Crystal  Case  Method  Remark  Density of states at the Fermi level in cation plane 7 [per eV per cation]  Density of states at the Fermi level in cation plane 8 [per eV per cation]
Pt(111)/w-Al0.67Sc0.33N(0001)/Pt(111) capacitor in short circuit  8 cation planes thick, ordered alloy with zigzag chains of the rarer cation, fcc Pt strained to fit the film, abrupt single-domain model, polarized from bottom to top, with one added H atom in the layer of cation plane 3 from the bottom, one per 55 Å², neutral cell, planes counted from the interface that the polarization points away from  r2SCAN+rVV10  not checked against measurements  0.0084  0.017